According to r2SCAN meta-GGA, the Sm-Pd-In compound SmPd4In3 (#229) has a volume per atom of 18.8 Å³/atom.

At the VASP (PBE) level, aluminum in the (001) face of silicon with the bromine chemical potential set to Δμ = −0.7 eV shows a surface free energy γ_s of 1.02 J m⁻², a mean surface stress ⟨f⟩ of -0.0959 N/m, a distance to the nearest phase boundary of 0.20 eV and a segregation energy (E_segr) of -0.811 eV.